Computed values

PBEsol+DMFT gives Cs2LiCoC6N6 (Fm-3m, no. 225) a max. long-lived d moment (PM state) of 0.030 μ_B and a largest instantaneous d-shell magnetic moment of 1.252 μ_B.
PET-OMat-S (machine-learned potential) gives the neutral Te vacancy in SrLaTeSe (R3m, no. 160) (28-atom cell, chemical potentials of the pure elements) a formation energy E_f of 4.1 eV.
rev-vdW-DF2 gives a neutral Si vacancy (site 2 of 3) in La2Rh3AlSi4 (P-4m2) (30-atom cell, from the pure elements) (remark: doubtful: it includes the strain energy of another functional's geometry) a formation energy E_f of 1.9 eV.
BEEF-vdW gives the neutral Ni vacancy (site 3 of 4) in Y3Ni8Ag (Cm, no. 8) (36 atoms/cell) an electronic DOS in a window of about ±0.4 eV centered on the Fermi energy of 0.841 states/eV per atom.